DFT results

Q: What does DFT (r2SCAN) give for Nd4B4O11F2 [C2/c] (remark: 4f levels left out)?
A: The gap slope with pressure is 22.5 meV/GPa, the computed gap slope with log volume is -3.39 eV, the computed least direct gap slope with log volume is -3.98 eV and the hydrostatic bulk modulus is 151 GPa.

Task: estimate the DFT (r2SCAN) result for CuCo2 [P-3m1, #164].
Answer: field gradient Vzz (Co) 1.80 ×10²¹ V/m², field gradient's asymmetry (Co) 0.00, quadrupole coupling size (Co) 18.3 MHz, highest NQR line (Co) 3.93 MHz, field gradient Vzz (Cu) -0.46 ×10²¹ V/m² and field gradient's asymmetry (Cu) 0.00

Task: estimate the DFT (r2SCAN) result for InLa3 [I4/mmm, #139].
Answer: field gradient Vzz (In) 5.73 ×10²¹ V/m², field gradient's asymmetry (In) 0.00, quadrupole coupling size (In) 107 MHz and highest NQR line (In) 17.8 MHz

Q: What does r2SCAN+rVV10 give for ReKOBr4 [C2/m, #12]?
A: The quadrupole coupling size (Re) is 1746 MHz, the highest NQR line (Re) is 523 MHz, the field gradient Vzz (O) is 1.78 ×10²¹ V/m², the field gradient's asymmetry (O) is 0.16, the quadrupole coupling size (O) is 1.10 MHz and the highest NQR line (O) is 0.328 MHz.

Q: What does DFT (r2SCAN) give for In5Ir2Ca [Immm, #71]?
A: The mean Bader charge (Ca) is 1.45 e, the mean Bader charge (Ir) is -1.43 e and the mean Bader charge (In) is 0.28 e.

Task: estimate the DFT (r2SCAN) result for Sn5Ba [P6/mmm, #191].
Answer: states at the Fermi level 0.48 per eV per atom

Task: estimate the DFT (r2SCAN) result for In3Rh2Ca [Cmcm, #63].
Answer: states at the Fermi level 0.49 per eV per atom

Task: estimate the DFT (r2SCAN) result for ordered CaMg0.2Zn0.8 [P4/mmm, #123].
Answer: plasma frequency 5.42 eV, rms Fermi velocity 6.97 ×10⁵ m/s, resistivity times mean free path 12.6 ×10⁻¹⁶ Ω m², lowest plasma frequency 5.38 eV, highest plasma frequency 5.49 eV and resistivity times mean free path along best axis 12.2 ×10⁻¹⁶ Ω m²

Q: What does DFT (r2SCAN) give for CuPtY2 [P2_1/m, #11]?
A: The states at Fermi level with spin-orbit coupling is 0.59 per eV per atom and the cohesive energy with spin-orbit coupling is 5.13 eV/atom.

Q: What does r2SCAN shifted to the HSE06 gap+SOC give for BiPd2Sc2Sb [Pm, #6]?
A: The refractive index at 589 nm (nearly perpendicular to the bc plane) is 4.40, the refractive index at 589 nm (along b) is 4.43 and the refractive index at 589 nm (at 5° from c) is 4.47.

Task: estimate the DFT (r2SCAN) result for ZnNi2Sc4 [R-3m, #166].
Answer: elastic constant (C11) 117 GPa, elastic constant (C12) 83.9 GPa, elastic constant (C13) 62.0 GPa, elastic constant (C33) 124 GPa, elastic constant (C44) 47.2 GPa and elastic constant (C14) 8.4 GPa

Q: What does DFT (r2SCAN) give for IrWTa14 [Cmmm, #65]?
A: The interband ε2 (3 eV) is 16 and the interband ε2 (5 eV) is 13.

Q: What does DFT (r2SCAN) give for NiGeAs4 [P2_1/c, #14]?
A: The plasma frequency is 2.87 eV, the rms Fermi velocity is 4.75 ×10⁵ m/s, the resistivity times mean free path is 31.2 ×10⁻¹⁶ Ω m², the lowest plasma frequency is 2.42 eV, the highest plasma frequency is 3.26 eV and the resistivity times mean free path along best axis is 25.8 ×10⁻¹⁶ Ω m².

Q: What does DFT (r2SCAN) give for In3AuCa6 [P2_1/m, #11]?
A: The resistivity times mean free path along worst axis is 107 ×10⁻¹⁶ Ω m².

Task: estimate the hybrid DFT (HSE06) result for ThLiF5 [I4_1/a, #88].
Answer: computed least direct gap 9.36 eV, computed band gap with spin-orbit coupling 9.12 eV and computed least direct gap with spin-orbit coupling 9.14 eV

Task: estimate the r2SCAN+U shifted to the HSE06 gap result for W3Sr2O10 [C2/m, #12].
Answer: refractive index at long wavelengths 2.42, electronic permittivity 5.86, refractive index at 589 nm 2.35, birefringence at long wavelengths 0.196, birefringence at 589 nm 0.266 and onset of direct absorption at 1 per μm 0.95 eV

Task: estimate the DFT (r2SCAN) result for RuFe2Hf3 [P4/mmm, #123].
Answer: net moment 0.00 μB/atom

Q: What does r2SCAN+rVV10 give for TiRb2Sb2 [Ibam, #72]?
A: The distance to the next valence band is 0.84 eV.

Task: estimate the r2SCAN+rVV10 result for Al2GeTe4 [I-4, #82].
Answer: computed band gap 0.60 eV

Q: What does DFT (r2SCAN) give for La4Rh [Pm]?
A: The mean Bader basin volume (La) is 34.0 Å³ and the mean Bader basin volume (Rh) is 30.5 Å³.

Task: estimate the DFT (r2SCAN) result for Rb3PdF6 [P21/c].
Answer: electron mass (along a) 4.2 m_e and electron mass (along b) 4.2 m_e

Q: What does r2SCAN+rVV10 give for C14H17ClO3S [P2_1, #4]?
A: The distance to the next valence band is 0.00 eV.

Task: estimate the DFT (r2SCAN) result for Au2AgPd5 [Pbam, #55].
Answer: mean Bader charge (Pd) 0.02 e, mean Bader charge (Ag) 0.23 e and mean Bader charge (Au) -0.17 e

Q: What does r2SCAN+U+rVV10 give for CrCaRbCl6 [P-31c, #163]?
A: The other spins edge below the valence band top is 0.28 eV and the other spins edge above the conduction band bottom is 1.32 eV.

Task: estimate the r2SCAN+rVV10 result for C15H11NO4 [P-1, #2].
Answer: energy of formation -0.24 eV/atom

Task: estimate the DFT (r2SCAN) result for CuNi2V [P4/mmm, #123].
Answer: absorption of a small sphere in water (400 to 700 nm) 11 μm²/μm³ and absorption of a small sphere in water (700 to 1350 nm) 4.0 μm²/μm³

Q: What does r2SCAN+rVV10 give for UTm2Sr3P6 [C2/m, #12]?
A: The mean electron mass is 9.30 m_e.

Q: What does DFT (r2SCAN) give for Rb3NaCd2F9 [P-3m1]?
A: The net moment is 0.07 μB/atom.

Task: estimate the DFT (r2SCAN) result for HgCu2SiTeS3 [Cm, #8].
Answer: distance to the next valence band 0.00 eV

Q: What does r2SCAN+rVV10 give for SrCa2SnN [P4/mmm]?
A: The plasma frequency is 2.90 eV, the rms Fermi velocity is 3.62 ×10⁵ m/s, the resistivity times mean free path is 23.6 ×10⁻¹⁶ Ω m², the lowest plasma frequency is 2.01 eV, the highest plasma frequency is 3.26 eV and the resistivity times mean free path along best axis is 18.0 ×10⁻¹⁶ Ω m².

Q: What does r2SCAN+rVV10 give for C12H9Cl2CuN3S [Cc, #9]?
A: The computed band gap is 0.58 eV.

Q: What does DFT (r2SCAN) give for Mn2TaTi3 [P4/mmm, #123]?
A: The magnetisation is 0.11 T and the spin polarisation at Fermi level is -45 %.